First-principles data

At the PBEsol level, S on Si's site near Si on Ti's site in orthorhombic TiSi2 (titanium disilicide) (#70) (a < b < c axis setting) (remark: not checked against measurements) shows a formation energy relative to that of off-center S on Ti's site of -0.38 eV.